First-principles data

the reaction Ru(CH3C(O)CHC(CH2)O)* → Ru* + CH3C(O)CHC(CH2)O* on Ru(10-15) by rev-vdW-DF2 (remark: this method puts whole depositions too far uphill) → ΔE_rxn (species adsorbed separately) 0.31 eV